Simulation summary

Calculations on rutile CrO$_2$ (#136) with vdW-DF-cx yield a net spin moment of 0.67 Bohr magnetons per atom. Experimentally, it has a saturation moment per atom of 0.69 μB (low-temperature saturation value).

Calculations on the Ni$_3$Ba(11$\bar{2}$0) surface (#166) (8.1 Å film) with DFT-HSE06 yield a calculated energy band gap of 0.00 eV.

With HISS, we obtain for the TaTlSe$_3$(001) surface (#62) (14.7 Å film) an electron affinity (EA) of 4.59 eV.

Calculations on the Ni$_5$ZrB$_2$(100) surface (#71) (8.4 Å film) with HSE03 (remark: doubtful: it includes the strain energy of another functional's geometry) yield a surface formation energy of 2.43 J/m^2.

With MACE-MPA-0 (machine-learned potential), we obtain for LaBiPbSnO6 (R3) an elastic modulus C$_{44}$ of 29.57 GPa, a maximum zone-centre vibrational frequency of the computational cell of 512.0 cm⁻¹, a Poisson's ratio (Voigt–Reuss–Hill average) of 0.372, a polycrystalline longitudinal sound velocity of 3.915 km/s, a polycrystalline transverse sound velocity of 1.769 km/s and an elastic Debye temperature θ$_D$ of 233.5 K.

With DFT-PBEsol, we obtain for the AlCoIrTi(110) surface (#99) (10.6 Å film) a surface formation energy of 1.85 J/m^2.

Calculations on CoSc$_2$Mg$_2$ (#139) with DFT-PBEsol yield a lowest optical phonon frequency at Γ (imaginary shown as negative) of 114.7 cm⁻¹.

With MACE-MPA-0 (machine-learned potential), we obtain for Si$_2$GeO$_6$ (#46) a ΔE$_f$ of -2.57 eV per atom.